According to r2SCAN, the neutral point defect V_K in ordered Cs₀.₂₅K₀.₇₅I₀.₂₅Br₀.₇₅ (space group Pm-3m) (32 atoms per supercell) has a total magnetic moment per cell of 0.990 μ_B and a max. atomic spin moment m_s of 0.094 μ_B.